Computed values

AlB2-type CrB₂, Sb_{Cr}, site fraction 1/8
functional: DFT-LDA
DOS within ~0.4 eV of E_F: 0.684 states/eV per atom
spin polarisation in the vicinity of the Fermi level: 26.72 %
net magnetic moment of the simulation cell (spin only): 5.425 μB
largest local magnetic moment (spin contribution): 1.089 μB

orthorhombic ordered Mg₁.₈₇₅Cd₀.₁₂₅Rh in Imm2, orthorhombic
functional: DFT-LDA
DOS within ~0.4 eV of E_F: 0.418 states/eV per atom

rhombohedral ordered Ta₁.₅Nb₁.₅Pt in R32, rhombohedral
functional: DFT-LDA
DOS within ~0.4 eV of E_F: 1.041 states/eV per atom

orthorhombic Y₆BiSb₂O₆ in Fmmm, orthorhombic
functional: r2SCAN meta-GGA
remark: doubtful
DOS within ~0.4 eV of E_F: 0.142 states/eV per atom

monoclinic Nb₂W₂S₅Te₃ in Cm, monoclinic
functional: r²SCAN+D3(BJ)-ATM+SOC
DOS within ~0.4 eV of E_F: 0.435 states/eV per atom

Sr2Rh4ZnSn3 in C222, Al substituting for Sn (5-fold site), 1 in 9
functional: GGA-PBEsol
DOS within ~0.4 eV of E_F: 0.447 states/eV per atom

U2N3 in P-3m1, W substituting for U, 1 in 12
functional: rVV10
DOS within ~0.4 eV of E_F: 1.266 states/eV per atom
spin polarisation in the vicinity of the Fermi level: 69.15 %
net magnetic moment of the simulation cell (spin only): 17.99 μB
largest local magnetic moment (spin contribution): 1.555 μB

tetragonal WPt₉In₂ in P4/mmm, tetragonal
functional: TASK
DOS within ~0.4 eV of E_F: 0.447 states/eV per atom

orthorhombic Sc₂Co₇NiAl₂ in Cmm2, orthorhombic, short dopant–dopant distance
functional: GGA-PBEsol
DOS within ~0.4 eV of E_F: 1.175 states/eV per atom
spin polarisation in the vicinity of the Fermi level: -37.51 %
net magnetic moment of the simulation cell (spin only): 10.52 μB
largest local magnetic moment (spin contribution): 0.944 μB
energy change ΔE on forming the pair from isolated defects: -0.024 eV

WMoGeSi3 in P4/mmm, Ta substituting for W (next to 2 Ge and 8 Si), 1 in 8
functional: GGA-PBEsol
DOS within ~0.4 eV of E_F: 0.186 states/eV per atom

layered perovskite Sr₂RuO₄, P_{Ru}, site fraction 1/5
functional: GGA-PBEsol
remark: doubtful: the average over energy may be far from the value at the Fermi level itself, and can even change the other way
DOS within ~0.4 eV of E_F: 0.378 states/eV per atom

MgLa9Sn2 in P4/mmm, neutral La interstitial, 24-atom cell
functional: vdW-DF-C09
DOS within ~0.4 eV of E_F: 1.149 states/eV per atom

rock salt NpP, Ta_{Np}, site fraction 1/16
functional: GGA-PBEsol
DOS within ~0.4 eV of E_F: 2.760 states/eV per atom
spin polarisation in the vicinity of the Fermi level: 82.12 %
net magnetic moment of the simulation cell (spin only): 53.01 μB
largest local magnetic moment (spin contribution): 3.133 μB

rhombohedral Ti₃Ni₄ in R3̄, rhombohedral, Be_{Ni} (14-fold site), site fraction 1/16
functional: MS-PBEl
DOS within ~0.4 eV of E_F: 0.782 states/eV per atom

monoclinic Zr₂VCo₂Cu in C2/m, monoclinic
functional: WC
DOS within ~0.4 eV of E_F: 1.104 states/eV per atom

monoclinic Ag₇In₃ in C2/m, monoclinic
functional: WC
DOS within ~0.4 eV of E_F: 0.288 states/eV per atom

rhombohedral Hf₃Ti₄C₂N₅ in R3m, rhombohedral, O_{N} (site 2 of 5), 6.67% O-doped
functional: HSE06 hybrid DFT
DOS within ~0.4 eV of E_F: 0.241 states/eV per atom

Nb2CrFe2Ru in C2/m
functional: GGA-PBEsol
DOS within ~0.4 eV of E_F: 1.232 states/eV per atom
spin polarisation in the vicinity of the Fermi level: -8.22 %
largest local magnetic moment (spin contribution): 0.703 μB
mixing enthalpy with respect to R3̄m Nb₂CrFe₃ and R3̄m Nb₂CrRu₃: -0.293 meV/atom

Ti2TaSb in P42/mmc, neutral Ti-on-Sb antisite, 32-atom cell
functional: r2SCAN meta-GGA
DOS within ~0.4 eV of E_F: 1.180 states/eV per atom

hexagonal Ba₃Sr₂Sb₃ in P6₃/mcm, hexagonal, Ca_{Sr}, site fraction 1/12
functional: HSE06 hybrid DFT
DOS within ~0.4 eV of E_F: 0.329 states/eV per atom

BaAuSbSe3 in P21/m, Cd substituting for Sb, 1 in 4
functional: GGA-PBEsol
DOS within ~0.4 eV of E_F: 0.165 states/eV per atom

B19 WIr in Pmma, orthorhombic
functional: r2SCAN meta-GGA
DOS within ~0.4 eV of E_F: 0.608 states/eV per atom

Hf4Nb2TiC7 in Imm2, V substituting for Nb (site 1 of 2), 1 in 4
functional: MS-PBEl
DOS within ~0.4 eV of E_F: 0.257 states/eV per atom

tetragonal TaWCr₂ in P4/mmm, tetragonal
functional: vdW-DF3-opt2
DOS within ~0.4 eV of E_F: 0.628 states/eV per atom

orthorhombic W₃CoB₃ in Cmcm, orthorhombic, Nb_{W} (15-fold site), site fraction 1/18
functional: GGA-PBEsol
DOS within ~0.4 eV of E_F: 0.438 states/eV per atom

rhombohedral Ca₂LaAl₉ in R3̄m, rhombohedral, Ba_{La}, site fraction 1/4
functional: HSE06 hybrid DFT
DOS within ~0.4 eV of E_F: 0.374 states/eV per atom

monoclinic Zr₃Fe₄In in C2/m, monoclinic
functional: r²SCAN+rVV10
DOS within ~0.4 eV of E_F: 0.807 states/eV per atom

Sc6Sb3AsSe2 in C2/m, neutral Sb-on-Se antisite, 36-atom cell
functional: HSE06 hybrid DFT
DOS within ~0.4 eV of E_F: 0.272 states/eV per atom

orthorhombic Sr₅Si₂As in Fmmm, orthorhombic, Sb_{As}, site fraction 1/4
functional: GGA-PBEsol
DOS within ~0.4 eV of E_F: 0.367 states/eV per atom

monoclinic Au₄Cu in C2/m, monoclinic, Au_{Cu} (q = 0), periodic cell with 30 atoms
functional: r²SCAN+SOC
DOS within ~0.4 eV of E_F: 0.279 states/eV per atom

paramontroseite VO₂ in Pnma, orthorhombic, Pb_{V}, 12.5% Pb-doped
functional: rMS-RPBEl
DOS within ~0.4 eV of E_F: 0.211 states/eV per atom
spin polarisation in the vicinity of the Fermi level: 89.18 %
net magnetic moment of the simulation cell (spin only): 5 μB
largest local magnetic moment (spin contribution): 1.230 μB

orthorhombic TiW₄CN₄ in Amm2, orthorhombic, V_{N} (q = 0) (site 4 of 4), periodic cell with 50 atoms
functional: r2SCAN meta-GGA
DOS within ~0.4 eV of E_F: 0.371 states/eV per atom